{"formula": "tetragonal LaScCu₂(110)", "sg": "#123", "xc": "r²SCAN", "work function [eV]": 3.0}
{"formula": "hexagonal BaCu₃Zn₂", "sg": "#191", "xc": "r²SCAN", "mass per unit volume [g cm⁻³]": 7.13, "decomposition energy (negative if stable) [meV atom⁻¹]": 80, "cohesive energy (E_coh) [eV atom⁻¹]": 2.83, "density of states at the Fermi level [per eV per atom]": 0.45}
{"formula": "tetragonal TiGeSi₂O₈(001)", "sg": "#115", "case": "against: Si", "xc": "HSE06, with the vacuum from r2SCAN+rVV10", "HSE06 ionization potential [eV]": 9.40, "depth of the HSE06 conduction band minimum below the vacuum level [eV]": 3.89}
{"formula": "cubic HfNF", "sg": "#198", "xc": "r²SCAN", "formation energy [eV atom⁻¹]": -2.6}
{"formula": "monoclinic TlAsS₂", "sg": "#14", "xc": "r2SCAN+rVV10", "calculated band gap E_g [eV]": 1.7, "experiment": "band gap 1.8 eV (lorandite)"}
{"formula": "orthorhombic dinickel silicide (Ni₂Si)", "sg": "#62", "case": "(013) face, spin-unpolarized", "xc": "r²SCAN", "work function [eV]": 5.1, "experiment": "Ni2Si (Pnma): work function 4.94 eV"}
{"formula": "orthorhombic SrNi₄Al(110)", "sg": "#65", "case": "spin-unpolarized", "xc": "r²SCAN", "surface energy γ [J/m²]": 1.4}
{"formula": "orthorhombic W₄TcP₅(151)", "sg": "#38", "xc": "PET-MAD", "adsorption energy of intact N₂ from a machine-learned potential, with geometries optimized by the same potential [eV]": -0.87}
{"formula": "rhombohedral Be₂Al₂SnO₇", "sg": "#155", "xc": "r2SCAN+rVV10", "formation energy [eV atom⁻¹]": -2.7}
{"formula": "crystal of SnSe grown at anion share 1 and a temperature of 540 °C, with sodium doping of 10^18.65 per cm³", "xc": "r2SCAN", "log10 of the hole concentration in cm⁻³": 20.10, "compensating charge density (log10 of the value in cm⁻³)": 14.11, "log10 concentration at the solubility limit (at./cm³)": 20.44, "supersaturation (μ − μ_sat) [eV]": -0.391}
{"formula": "Na2SiS3", "sg": "Cmc21", "xc": "r2SCAN+rVV10", "magnetization M [μB/atom]": 0.0}
{"formula": "orthorhombic Li₃OI", "sg": "#63", "xc": "r2SCAN+D4", "mass per unit volume [g cm⁻³]": 3.34, "decomposition energy (negative if stable) [meV atom⁻¹]": 105}
{"formula": "Ti3Mo2Si3", "sg": "P63/mcm", "xc": "r²SCAN", "magnetization M [μB/atom]": 0.0}
{"formula": "CaHfIr2", "sg": "Cmcm", "case": "(010) surface", "xc": "r2SCAN+rVV10", "work function [eV]": 3.3}
{"formula": "TmNi2In", "sg": "Pmma", "case": "(001) surface", "xc": "learned potential, on a structure that it relaxed and DFT didn't", "ΔE_ads of H* (MLFF energy, MLFF-optimised geometry) [eV]": -0.30, "ΔE_ads of N* (MLFF energy, MLFF-optimised geometry) [eV]": -0.50, "MLIP adsorption energy difference (H minus N) at MLIP-optimized geometries [eV]": 0.20}
{"formula": "tetragonal YBi₂O₄I", "sg": "#123", "case": "point defect Pb_Bi", "xc": "r2SCAN, against HSE06's band edges", "dopant acceptor level above the VBM [eV]": 0.40, "depth of the defect's deepest level from the nearer band edge [eV]": 0.40}
{"formula": "tetragonal ThPt₂Ge₂(103)", "sg": "#139", "xc": "r2SCAN+rVV10", "work function [eV]": 4.2}
{"formula": "KPbBiF6", "sg": "P-6", "xc": "r2SCANh", "formation energy [eV atom⁻¹]": -2.7}
{"formula": "orthorhombic CaPdAl₂", "sg": "#63", "xc": "r²SCAN", "magnetization M [μB/atom]": 0.0}
{"formula": "NaMgPtSn", "sg": "F-43m", "xc": "r²SCAN", "mass per unit volume [g cm⁻³]": 8.20, "cohesive energy (E_coh) [eV atom⁻¹]": 3.42, "density of states at the Fermi level [per eV per atom]": 0.313}
{"formula": "HfIr3B4", "sg": "P63/m", "xc": "r²SCAN", "mass per unit volume [g cm⁻³]": 15.20, "decomposition energy (negative if stable) [meV atom⁻¹]": 20, "cohesive energy (E_coh) [eV atom⁻¹]": 7.12, "density of states at the Fermi level [per eV per atom]": 0.29}
{"formula": "elpasolite Cs2NaYF6", "sg": "Fm-3m", "xc": "r²SCAN", "depth of the in-gap state of the self-trapped hole [eV]": 4.59, "energy gain upon hole self-trapping [eV]": 1.71}
{"formula": "hexagonal Hg₃Cd", "sg": "#176", "xc": "r²SCAN", "volume per atom [Å3/atom]": 25}
{"formula": "monoclinic ScInF₆", "sg": "#13", "xc": "r2SCAN+rVV10", "volume per atom [Å3/atom]": 14}